Simulation summary

Task: estimate the SOGGA result for CuPb2 (Fm-3m) (remark: doubtful).
Answer: DOS near E$_{F}$ (about ±0.4 eV) 0.576 states/eV per atom

Q: What does rVV10 give for ordered NiTe$_{0.5}$Se$_{1.5}$ (R$\bar{3}$m, No. 166)?
A: The DOS near E$_{F}$ (about ±0.4 eV) is 0.600 states/eV per atom, the elastic stiffness coefficient c$_{11}$ is 83.97 GPa, the elastic stiffness coefficient c$_{12}$ is 43.59 GPa, the elastic stiffness coefficient c$_{13}$ is 23.18 GPa, the elastic stiffness coefficient c$_{33}$ is 55.16 GPa and the elastic stiffness coefficient c$_{44}$ is -4.53 GPa.

Q: What does r2SCAN+SOC give for Ag substituting for Pt (12-fold site) in Pt5InGe (P4/mmm) (1 in 20)?
A: The DOS near E$_{F}$ (about ±0.4 eV) is 0.363 states/eV per atom.

Q: What does HSE06 give for La3InSn3 (C2/m)?
A: The DOS near E$_{F}$ (about ±0.4 eV) is 0.531 states/eV per atom.

Task: estimate the HSE06 result for iodine on the tellurium site (ITe) (5-fold site) in La$_{4}$Te$_{7}$ (Cmm2, No. 35) (1 in 21).
Answer: DOS near E$_{F}$ (about ±0.4 eV) 0.143 states/eV per atom

Task: estimate the HSE06 result for neutral interstitial yttrium (Y$_{\mathrm{i}}$) in In$_{2}$NiY$_{6}$ (P$\bar{6}$2m, No. 189) (27-atom cell).
Answer: DOS near E$_{F}$ (about ±0.4 eV) 0.868 states/eV per atom

Task: estimate the HSE06 result for W$_{2}$CaB$_{6}$ (Immm, No. 71).
Answer: DOS near E$_{F}$ (about ±0.4 eV) 0.226 states/eV per atom

Q: What does PBEsol give for a neutral nickel-on-silver antisite (NiAg) in Al$_{3}$AgNi$_{2}$ (P3m1, No. 156) (24-atom cell)?
A: The DOS near E$_{F}$ (about ±0.4 eV) is 0.527 states/eV per atom.